Calculated properties

At the r²SCAN level, La2PtAuZn4 [Amm2] shows a hyperbolic window width of 0.00 eV and an average interband ε₂ between 800 and 2500 nm of 36.
At the r²SCAN level, CeRh2Si2 [I4/mmm] shows a hyperbolic window width of 0.00 eV and an average interband ε₂ between 800 and 2500 nm of 41.
At the r²SCAN level, Ca2Au6Ga [P-3m1] shows a hyperbolic window width of 0.00 eV and an average interband ε₂ between 800 and 2500 nm of 45.
At the r²SCAN level, ThB4 [P4/mbm] shows a hyperbolic window width of 0.00 eV and an average interband ε₂ between 800 and 2500 nm of 17.
According to r²SCAN, Y6Cu5 [Immm] has a hyperbolic window width of 0.00 eV and an average interband ε₂ between 800 and 2500 nm of 38.
At the r²SCAN level, Sr2PtAgAl4 [Amm2] shows a hyperbolic window width of 0.00 eV and an average interband ε₂ between 800 and 2500 nm of 30.
At the r²SCAN level, ZnGa7Al4 [P-1] shows a hyperbolic window width of 0.00 eV and an average interband ε₂ between 800 and 2500 nm of 89.
According to r²SCAN, Sc2IrSi [Amm2] has a hyperbolic window width of 0.00 eV and an average interband ε₂ between 800 and 2500 nm of 40.
At the r²SCAN level, Y8PtGa2 [C2/m] shows a hyperbolic window width of 0.00 eV and an average interband ε₂ between 800 and 2500 nm of 36.
According to r2SCAN+rVV10, Au4Sn2Bi3 [C2/m] has a hyperbolic window width of 0.00 eV and an average interband ε₂ between 800 and 2500 nm of 69.
At the r²SCAN level, Sr2Ni4ZnAs3 [P-4m2] shows a hyperbolic window width of 0.00 eV and an average interband ε₂ between 800 and 2500 nm of 23.
According to r²SCAN, Cu3Al [I4/mmm] has a hyperbolic window width of 0.00 eV and an average interband ε₂ between 800 and 2500 nm of 11.
According to r²SCAN, AgAu3Zn4 [R-3m] has a hyperbolic window width of 0.00 eV and an average interband ε₂ between 800 and 2500 nm of 21.
According to r²SCAN, Ni9AlSb2 [P4/mmm] has a hyperbolic window width of 0.00 eV and an average interband ε₂ between 800 and 2500 nm of 53.
At the r²SCAN level, PdCuAl2 [P4/mmm] shows a hyperbolic window width of 0.00 eV and an average interband ε₂ between 800 and 2500 nm of 21.
According to r²SCAN, LaNi2Ga2 [P4/nmm] has a hyperbolic window width of 0.00 eV and an average interband ε₂ between 800 and 2500 nm of 41.
At the r²SCAN level, YZrCu [Cmcm] shows a hyperbolic window width of 0.00 eV and an average interband ε₂ between 800 and 2500 nm of 37.
According to r2SCAN+rVV10, Sr6Au2Ga [Fmmm] has a hyperbolic window width of 0.00 eV and an average interband ε₂ between 800 and 2500 nm of 27.
According to r²SCAN, SrRh2Al3 [Cmcm] has a hyperbolic window width of 0.00 eV and an average interband ε₂ between 800 and 2500 nm of 39.
According to r²SCAN, Mg3Pd2Sn [P4/mmm] has a hyperbolic window width of 0.00 eV and an average interband ε₂ between 800 and 2500 nm of 39.
According to r²SCAN, Y2Cu4Zn5 [Immm] has a hyperbolic window width of 0.00 eV and an average interband ε₂ between 800 and 2500 nm of 50.
At the r²SCAN level, Mg8Ni2In3 [Cmmm] shows a hyperbolic window width of 0.00 eV and an average interband ε₂ between 800 and 2500 nm of 49.
According to r²SCAN, Ca2AgIn3 [Pmm2] has a hyperbolic window width of 0.18 eV and an average interband ε₂ between 800 and 2500 nm of 18.
According to r²SCAN, MgPd6As2 [C2/m] has a hyperbolic window width of 0.00 eV and an average interband ε₂ between 800 and 2500 nm of 43.